First-principles data

Formula & Symmetry & System & Theory & EA [eV] \\
\hline
trigonal Al3 As2 Sb1 & P3m1 & (11-20) surface plane, slab thickness = 8.3 Å & DFT-LDA & 4.2 \\